Computed values

ordered Mg0.5Cd0.5Al0.5Ga1.5O4 (space group R3m) by MACE-MPA-0 (machine-learned potential) → shear modulus (Hill average) 65.67 GPa, Young's modulus (Hill average) 173.2 GPa, elastic constant C11 271.9 GPa, elastic constant C12 119.0 GPa, elastic constant C13 92.46 GPa, elastic constant C33 281.4 GPa
ordered Si0.5Ge0.5 (space group P-6m2) by PET-OMAD-S (machine-learned potential) → shear modulus (Hill average) 46.26 GPa, Young's modulus (Hill average) 115.2 GPa, elastic constant C11 140.8 GPa, elastic constant C12 49.16 GPa, elastic constant C13 34.12 GPa, elastic constant C33 161.5 GPa
Ga2Li (space group P6/mmm) by PET-MAD-S 1.6 (machine-learned potential) → shear modulus (Hill average) 27.07 GPa, Young's modulus (Hill average) 68.62 GPa, elastic constant C11 132.7 GPa, elastic constant C12 37.69 GPa, elastic constant C13 24.84 GPa, elastic constant C33 52.07 GPa
hexagonal BaBr2 by PET-OMAD-S (machine-learned potential) → shear modulus (Hill average) 12.02 GPa, Young's modulus (Hill average) 31.91 GPa, elastic constant C11 47.70 GPa, elastic constant C12 27.38 GPa, elastic constant C13 21.93 GPa, elastic constant C33 41.73 GPa
AlInGa2O6 (space group Cm) by MACE-MPA-0 (machine-learned potential) → shear modulus (Hill average) 50.68 GPa, Young's modulus (Hill average) 129.7 GPa, Poisson's ratio (Hill average) 0.280, longitudinal speed of sound in a polycrystal 5.559 km/s, transverse speed of sound in a polycrystal 3.074 km/s, elastic Debye temperature 449.4 K
Mn (space group Im-3m) by PBE (remark: not the ground state; doubtful) → shear modulus (Hill average) 57.60 GPa, Young's modulus (Hill average) 160.5 GPa, elastic constant C11 265.6 GPa [experiment: Mn (α, complex cubic, I-43m): shear modulus = 77.6 GPa, Young's modulus = 200 GPa]
GaAlN2 (space group Pmn21) by PBEsol → shear modulus (Hill average) 113.5 GPa, Young's modulus (Hill average) 285.4 GPa, Poisson's ratio (Hill average) 0.257, Vickers hardness (empirical estimate) 17.14 GPa, longitudinal speed of sound in a polycrystal 8.556 km/s
half-Heusler NiGdSb by PBEsol → shear modulus (Hill average) 57.66 GPa, Young's modulus (Hill average) 144.5 GPa, elastic constant C11 203.5 GPa, elastic constant C12 44.35 GPa, elastic constant C44 46.38 GPa, largest spin moment on one atom 6.807 μB
Al2InSb3 (space group I-4m2) by LDA → shear modulus (Hill average) 27.95 GPa, Young's modulus (Hill average) 71.50 GPa, elastic constant C11 96.84 GPa, elastic constant C12 24.35 GPa, elastic constant C13 41.11 GPa
AlInO3 (space group C2/m) by MACE-MPA-0 (machine-learned potential) → shear modulus (Hill average) 64.91 GPa, Young's modulus (Hill average) 168.9 GPa, Poisson's ratio (Hill average) 0.301, longitudinal speed of sound in a polycrystal 6.639 km/s, transverse speed of sound in a polycrystal 3.542 km/s, elastic Debye temperature 512.0 K
Fe6TiSi6 (space group P6/mmm) by PET-OMat-S (machine-learned potential) → shear modulus (Hill average) 89.88 GPa, Young's modulus (Hill average) 230.8 GPa, elastic constant C11 273.4 GPa, elastic constant C12 156.9 GPa, elastic constant C13 93.03 GPa, elastic constant C33 372.1 GPa
Al3PAs2 (space group Cc) by PET-MAD-S 1.6+D3(BJ) (machine-learned potential) → shear modulus (Hill average) 42.77 GPa, Young's modulus (Hill average) 107.4 GPa, highest zone-centre vibration of the computed cell 420.4 cm⁻¹, energy relative to the Imm2 order -0.333 meV/atom
Al2YLuO6 (space group Fm-3m) by MACE-MPA-0 (machine-learned potential) → shear modulus (Hill average) 137.4 GPa, Young's modulus (Hill average) 334.3 GPa, elastic constant C11 367.1 GPa, elastic constant C12 111.7 GPa, elastic constant C44 144.2 GPa
CrMo2WN4 (space group P-3m1) by SevenNet-0 (machine-learned potential) → shear modulus (Hill average) 84.04 GPa, Young's modulus (Hill average) 231.4 GPa, elastic constant C11 443.2 GPa, elastic constant C12 292.7 GPa, elastic constant C13 185.2 GPa, elastic constant C33 607.4 GPa
Cd4STe3 (space group Pmm2) by SevenNet-l3i5 (machine-learned potential) → shear modulus (Hill average) 13.03 GPa, Young's modulus (Hill average) 34.98 GPa, Poisson's ratio (Hill average) 0.343, longitudinal speed of sound in a polycrystal 3.190 km/s, transverse speed of sound in a polycrystal 1.561 km/s, elastic Debye temperature 161.8 K
NiPtPd2Fe4 (space group C2/m) by EAM (force field) → shear modulus (Hill average) 51.27 GPa, Young's modulus (Hill average) 138.8 GPa, Poisson's ratio (Hill average) 0.353, longitudinal speed of sound in a polycrystal 4.473 km/s, transverse speed of sound in a polycrystal 2.131 km/s, elastic Debye temperature 305.9 K
Mg2GeZnO4 (space group P4mm) by SevenNet-l3i5 (machine-learned potential) → shear modulus (Hill average) 19.67 GPa, Young's modulus (Hill average) 50.79 GPa, elastic constant C11 202.5 GPa, elastic constant C12 38.22 GPa, elastic constant C13 8.57 GPa, elastic constant C33 22.75 GPa
ordered In0.6Al0.4As0.6P0.4 (space group R3m) by PET-OMat-S (machine-learned potential) → shear modulus (Hill average) 31.26 GPa, Young's modulus (Hill average) 79.59 GPa, Poisson's ratio (Hill average) 0.273, Vickers hardness (empirical estimate) 4.720 GPa, longitudinal speed of sound in a polycrystal 4.770 km/s, transverse speed of sound in a polycrystal 2.665 km/s
ordered Sc0.5In0.25Ga0.25N (space group Cmmm) by PBE → shear modulus (Hill average) 116.7 GPa, Young's modulus (Hill average) 287.3 GPa
Sn2NiCo2S2 (space group C2/m) by MACE-MPA-0 (machine-learned potential) → shear modulus (Hill average) 53.61 GPa, Young's modulus (Hill average) 136.0 GPa
Li2TaNbO6 (space group P4mm) by PBE → shear modulus (Hill average) 62.04 GPa, Young's modulus (Hill average) 158.3 GPa, elastic constant C11 299.1 GPa, elastic constant C12 46.46 GPa, elastic constant C13 74.63 GPa
CuPtCo (space group P3m1) by EAM (force field) → shear modulus (Hill average) 50.06 GPa, Young's modulus (Hill average) 136.7 GPa, elastic constant C11 265.9 GPa, elastic constant C12 144.3 GPa, elastic constant C13 112.2 GPa, elastic constant C33 258.4 GPa
Sn5C3Ge2 (space group Imm2) by PET-OMat-S (machine-learned potential) → shear modulus (Hill average) 42.81 GPa, Young's modulus (Hill average) 108.0 GPa, Poisson's ratio (Hill average) 0.261, Vickers hardness (empirical estimate) 6.464 GPa, longitudinal speed of sound in a polycrystal 4.638 km/s, transverse speed of sound in a polycrystal 2.638 km/s
PtS2 (space group P63mc) by LDA → shear modulus (Hill average) 34.13 GPa, Young's modulus (Hill average) 86.86 GPa, elastic constant C11 198.9 GPa, elastic constant C12 80.66 GPa, elastic constant C13 31.40 GPa
TlCl (space group Fm-3m) by rSCAN → shear modulus (Hill average) 6.74 GPa, Young's modulus (Hill average) 18.40 GPa, elastic constant C11 49.52 GPa, elastic constant C12 9.35 GPa, elastic constant C44 2.55 GPa [experiment: TlCl (Pm-3m): shear modulus = 9.3 GPa, Young's modulus = 25 GPa]
Ti2InLiO6 (space group R3) by SevenNet-0 (machine-learned potential) → shear modulus (Hill average) 55.81 GPa, Young's modulus (Hill average) 145.1 GPa, elastic constant C11 228.9 GPa, elastic constant C12 103.8 GPa, elastic constant C13 66.84 GPa, elastic constant C33 174.1 GPa
Hg3STe2 (space group P3m1) by PBEsol (remark: doubtful) → shear modulus (Hill average) 12.18 GPa, Young's modulus (Hill average) 33.48 GPa, elastic constant C11 62.64 GPa, elastic constant C12 36.11 GPa, elastic constant C13 31.34 GPa, elastic constant C33 76.39 GPa
PbInLi2 (space group Fm-3m) by PET-OMat-S (machine-learned potential) → shear modulus (Hill average) 14.76 GPa, Young's modulus (Hill average) 37.86 GPa, elastic constant C11 39.41 GPa, elastic constant C12 23.79 GPa, elastic constant C44 22.57 GPa, Poisson's ratio (Hill average) 0.282
InGa5Te6 (space group Cm) by PET-MAD-S 1.6+D3(BJ) (machine-learned potential) → shear modulus (Hill average) 15.74 GPa, Young's modulus (Hill average) 38.85 GPa, Poisson's ratio (Hill average) 0.234
NiPdFeMn (space group P4mm) by SevenNet-0 (machine-learned potential) → shear modulus (Hill average) 47.84 GPa, Young's modulus (Hill average) 122.3 GPa, elastic constant C11 169.9 GPa, elastic constant C12 38.68 GPa, elastic constant C13 74.55 GPa, elastic constant C33 115.6 GPa
L12 Ag3Au (space group Pm-3m) by PET-OMat-S (machine-learned potential) → shear modulus (Hill average) 23.43 GPa, Young's modulus (Hill average) 65.04 GPa, elastic constant C11 113.6 GPa, elastic constant C12 88.06 GPa, elastic constant C44 35.17 GPa, Poisson's ratio (Hill average) 0.388
Co3NiCu3In (space group P-6m2) by PET-OMat-S (machine-learned potential) → shear modulus (Hill average) 50.28 GPa, Young's modulus (Hill average) 135.3 GPa, elastic constant C11 218.5 GPa, elastic constant C12 126.2 GPa, elastic constant C13 93.21 GPa, elastic constant C33 249.1 GPa